formula, space group, case, observed, theory, remark, result
MgCd2ZnS4, P3m1, -, -, GGA-PBEsol, -, average electron effective mass 0.17 m₀
Ti2V2Pt4Al7, I4/mmm, -, -, GGA-PBE, -, "computed Eg sampled on the k-grid (possibly larger than the full-zone gap, set to 0 when less than 0.1 eV) 0.00 eV"
Nb8Ni2GaSi, P422, -, -, GGA-PBEsol, -, computed band gap 0.00 eV
CuPt-type GaAs0.5Sb0.5, -, "ε_[0001] = -1.5%, uniaxial", "unstrained GaAs0.5Sb0.5 (alloy, F-43m): band gap 0.81 eV", GGA-PBE, -, computed band gap 0.00 eV
LiCu2Zn, P4/mmm, -, -, optB86b-vdW, -, mean atomic volume 12.4 Å³/atom
CdSc2O4, Fd-3m, -, -, RPBE, -, mean atomic volume 13.7 Å³/atom
Mn2V2GeSi, P4mm, -, -, SevenNet-l3i5 (machine-learned potential), not the ground state, mean atomic volume 13.0 Å³/atom
ordered ZnTe0.5S0.5, P4/mmm, -, -, MACE-MPA-0 (machine-learned potential), without LO-TO splitting, highest-frequency Γ mode without LO–TO splitting 181 cm-1
TiSiO4, P2, -, -, r²SCAN+rVV10, -, average electron effective mass 1.76 m₀
MgZnIn4O8, F-43m, -, -, SevenNet-0+D3(BJ) (machine-learned potential), -, mean atomic volume 13.0 Å³/atom
Hg2Be3S4Se, R3m, -, -, GGA-PBEsol, -, E_f -0.54 eV per atom
SnSiO4, C2221, +0.8% uniaxial strain along [100], -, HSE06@PBE, -, computed band gap 4.73 eV
B4AlNAs4, R3m, -, -, BLYP, doubtful: it includes the strain energy of another functional's geometry, E_f -0.26 eV per atom
CaTiO2Cl2, Pmm2, -, -, MS2, doubtful: it includes the strain energy of another functional's geometry, E_f -2.58 eV per atom
ordered Hg0.5Cd0.5Te, R3m, -, -, PET-OMat-S+D3(BJ) (machine-learned potential), -, bulk modulus 39 GPa
SnS, -, sheet, -, GGA-PBEsol, -, electron affinity (EA) 3.21 eV
HfCoPtSi2, I-4m2, -, -, SevenNet-0 (machine-learned potential), -, mean atomic volume 14.8 Å³/atom
ordered W0.5Mo0.5, Cmmm, -, -, GGA-PBE, -, lowest optical-branch frequency at the BZ center (negative for an imaginary mode) 137.8 cm-1
Li4AgBr5, I4/mmm, external pressure of 2 GPa, -, GGA-PBE, -, lattice parameter along the a axis 3.899 Å; c lattice constant 27.48 Å; density ρ 4.255 g/cc; average nearest-neighbor distance ⟨dNN⟩ 2.676 Å; smallest first-neighbour distance of bromine 2.647 Å; d_max from Br to its first coordination shell 2.900 Å
Ga3Al2As4Sb, R3m, (0001) in-plane biaxial strain of +1.6%, -, GFN1-xTB (tight binding), -, strain energy 4.344 meV per atom; mean biaxial stress (tension positive) 1.775 GPa
YAgSTe, Pmm2, (001) in-plane biaxial strain of +2%, -, r²SCAN, -, d_max from Ag to its first coordination shell 2.935 Å; relative change in the (001) interplanar spacing -1.846 %
hexagonal Gd2O3, P-3m1, -, "Gd2O3 (bixbyite, Ia-3): band gap 5.3 eV", r²SCAN, -, computed band gap 4.10 eV
Cu2NiSn, Pmmn, -, -, GGA-PBEsol, -, density ρ 9.532 g/cc; average nearest-neighbor distance ⟨dNN⟩ 2.580 Å; lattice parameter along the a axis 4.276 Å; cell length b 5.230 Å; c lattice constant 4.744 Å; mean Cu-site bond distance (CN = 12) 2.654 Å
InSbSe2Te, R3m, -, -, DFT-LDA, doubtful: the gap is so narrow that the bands may be inverted, average electron effective mass 0.17 m₀